Task: estimate the DD-r2SCAN result for manganese at the gallium position in GaN (overall spin moment 4 μB when the defect charge is 0, 5 μB when it is -1) (remark: such values missed their lab check).
Answer: vertical emission energy if radiative (electron capture at charge 0) 1.20 eV, vertical photoionization energy (electron release from charge -1) 2.57 eV, vertical emission energy if radiative (hole capture at charge -1) 1.12 eV and vertical photoionization energy (hole release from charge 0) 2.49 eV

Q: What does HSE give for a vacancy on the oxygen sublattice in m-HfO2 (at the O site with 4 Hf neighbors (average distance 2.20 Å), spin moment 1 μB in the +1 charge state and 0 μB in the 0 charge state, with the +1 charge state in a metastable structure) (remark: the host also self-traps holes; such energies were too low in their lab check)?
A: The vertical emission energy if radiative (hole capture at charge 0) is 2.67 eV and the vertical photoionization energy (hole release from charge +1) is 4.68 eV.

Q: What does r²SCAN give for interstitial Nb in diamond cubic Si (space group Fd-3m) (net spin 2 μB at charge +1 and 1 μB at charge 0) (remark: such energies were too low in their lab check)?
A: The vertical emission energy if radiative (electron capture at charge +1) is 0.38 eV, the vertical photoionization energy (electron release from charge 0) is 0.52 eV, the vertical emission energy if radiative (hole capture at charge 0) is 0.26 eV and the vertical photoionization energy (hole release from charge +1) is 0.39 eV.

Task: estimate the r²SCAN result for As on Si's site in β-Si3N4 (space group P63/m) (net spin 1 μB at charge 0 and 0 μB at charge -1, in a metastable form at charge -1) (remark: one charge is never the lowest (negative U); such energies were too low in their lab check).
Answer: vertical emission energy if radiative (electron capture at charge 0) 0.97 eV, vertical photoionization energy (electron release from charge -1) 3.46 eV, vertical emission energy if radiative (hole capture at charge -1) 1.52 eV and vertical photoionization energy (hole release from charge 0) 4.02 eV

Task: estimate the HSE result for a carbon interstitial in 4H-SiC (space group P63mc, no. 186) (overall spin moment 1 μB when the defect charge is +1, 2 μB when it is 0) (remark: the spin is unsure; such energies were too low in their lab check).
Answer: vertical emission energy if radiative (electron capture at charge +1) 1.09 eV, vertical photoionization energy (electron release from charge 0) 2.04 eV, vertical emission energy if radiative (hole capture at charge 0) 1.10 eV and vertical photoionization energy (hole release from charge +1) 2.05 eV

Q: What does r²SCAN give for P on O's site in alpha-quartz SiO2 (space group P3221) (net spin 0 μB at charge +3 and 1 μB at charge +2) (remark: it has rearranged away from the named sites; one charge is never the lowest (negative U); a lower electronic state was found; an unsure charge correction; such energies were too low in their lab check)?
A: The vertical emission energy if radiative (electron capture at charge +3) is 3.73 eV and the vertical photoionization energy (hole release from charge +3) is 2.88 eV.